Simulation summary

At the DFT-PBEsol level, Ti₂HfCN₂ (space group I4mm) shows a near-Fermi-level density of states (DOS, window half-width ≈ 0.2 eV) of 0.322 states/eV per atom.
At the DFT-r2SCAN level, TiTa2Si6 (space group C222) (-1% uniaxial strain along [010]) shows a near-Fermi-level density of states (DOS, window half-width ≈ 0.2 eV) of 0.221 states/eV per atom, an E_strain of 1.665 meV per atom and an axial stress under uniaxial loading (tensile positive) of -3.762 GPa.
According to DFT-PBE, lead tin niobium oxide (Pb₂SnNbO₆) (space group P4/mmm) has a near-Fermi-level density of states (DOS, window half-width ≈ 0.2 eV) of 0.423 states/eV per atom.
At the DFT-PBE level, Zr₂Ge₂PF (space group P4mm) (remark: doubtful) shows a near-Fermi-level density of states (DOS, window half-width ≈ 0.2 eV) of 0.285 states/eV per atom.
According to PW91, Pd₄GeSi (space group P6̄m2) has a near-Fermi-level density of states (DOS, window half-width ≈ 0.2 eV) of 0.470 states/eV per atom.
At the DFT (LDA) level, TiGeSi (space group Fdd2) (strained +1.2% in shear between [100] and [001]) shows a near-Fermi-level density of states (DOS, window half-width ≈ 0.2 eV) of 0.353 states/eV per atom, an E_strain of 0.729 meV per atom and a shear stress of 1.368 GPa.
At the DFT-PBEsol level, PdCuAuBi intermetallic (space group F4̄3m) (pressure: 5 GPa) shows a near-Fermi-level density of states (DOS, window half-width ≈ 0.2 eV) of 0.252 states/eV per atom and a mean Fermi speed of 8.824 10⁵ m/s.
At the DFT-PBE level, iron lead silicide (Fe₄PbSi₃) (space group R3) (same cell size and shape as Fe₄GeSi₃) shows a near-Fermi-level density of states (DOS, window half-width ≈ 0.2 eV) of 0.831 states/eV per atom.